Computed values

| Formula | Space group | experiment | Theory | Formation energy [eV per atom] |
|---|---|---|---|---|
| tetragonal YHf6Ru4Al | P4/mmm | - | r2SCAN | -0.5 |
| pure-silica chabazite (SiO2) | R-3m | SiO2 (phase not stated): formation enthalpy = -911 kJ/mol | r2SCAN | -3.0 |
| tetragonal Mn5Co4B2 | I4_1/amd | - | r2SCAN | -0.2 |
| orthorhombic Ca2SnO4 | Pbam | - | r2SCAN | -2.7 |
| rhombohedral W2NiC3 | R3m | - | r2SCAN | 0.2 |
| rhombohedral Ba3ThN2Br | R3m | - | r2SCAN+rVV10 | -1.2 |
| monoclinic La3CuO6 | P2/m | - | r2SCAN+U | -3.0 |
| monoclinic Sr2PbTiO6 | P2_1/c | - | r2SCAN | -2.7 |
| tetragonal ScZrTiReOs2 | P4mm | - | r2SCAN | -0.4 |
| orthorhombic PbGeO4 | Pbcn | - | r2SCAN | -1.4 |
| BeSnN2 | Pna21 | - | r2SCAN | -0.5 |
| Ti2ReCo2Be | P4/mmm | - | PBEsol | -0.3 |
| tetragonal Na4Sr4ZrTiO10 | P4 | - | r2SCAN | -2.8 |
| orthorhombic Zn3SiO4(O2) | C222_1 | - | r2SCAN | -1.8 |
| rutile SnO2 | - | formation enthalpy = -138.8 kcal/mol, or -2.006 eV/atom (rutile) | r2SCAN | -1.9 |
| TiTaC | Imma | - | r2SCAN | -0.6 |
| cubic Zr6Sn2O | Fm-3m | - | r2SCAN | -0.9 |
| rhombohedral Nb3N2 | R-3c | - | r2SCAN+rVV10 | -1.2 |
| CoNi | Pmma | - | r2SCAN | 0.0 |
| monoclinic Ga4Ti5O16 | C2/m | - | r2SCAN | -2.8 |
| cubic MgPdP | F-43m | - | r2SCAN | -0.6 |
| rhombohedral Hf2Ti3ZnB8 | R-3m | - | PBEsol | -0.9 |
| hexagonal Hf6CoGeSb | P-6 | - | r2SCAN | -0.5 |
| orthorhombic TaVB3 | Cmcm | - | r2SCAN | -0.8 |
| cubic Sc6Al2O | Fm-3m | - | r2SCAN | -1.0 |
| LuBN2 | R-3c | - | r2SCAN | -1.6 |
| tetragonal Pb3BiGaZrTi2O12 | P4_2mc | - | r2SCAN | -2.3 |
| tetragonal NaSr2CuTi2Ta2O12 | P4_2/n | - | r2SCAN | -3.0 |
| Zn2GaTaN4 | Pmn21 | - | r2SCAN | -0.7 |
| hexagonal ZrTa2B6 | P6/mmm | - | r2SCAN | -0.8 |
| tetragonal Cd3GeO5 | P4/nmm | - | r2SCAN | -1.5 |
| tetragonal Co2Rh2Be3Si | P-4m2 | - | r2SCAN | -0.6 |